{"compound": "Mg4Te3SO16", "space_group": "#215", "method": "GGA-PBEsol", "electron band mass [m0]": 0.77}
{"compound": "Rb2AsOF5", "space_group": "#107", "method": "PBEsol+D3(BJ)", "electron band mass [m0]": 0.91}
{"compound": "ZrCaAsPO8", "space_group": "#8", "method": "DFT-LDA", "electron band mass [m0]": 1.12}
{"compound": "Pb3S2I2", "space_group": "C2/m", "method": "HLE17", "remark": "doubtful", "electron band mass [m0]": 0.52}
{"compound": "BaCuBiSe3", "space_group": "P21/m", "method": "AM05", "electron band mass [m0]": 0.27}
{"compound": "LuLiSTe", "space_group": "#156", "method": "TASK", "remark": "doubtful", "electron band mass [m0]": 0.78}
{"compound": "ordered TaPtAl0.5In0.5", "space_group": "#115", "method": "TASK", "electron band mass [m0]": 0.24}
{"compound": "Tl2S2Te", "space_group": "#36", "method": "mTASK", "electron band mass [m0]": 0.26}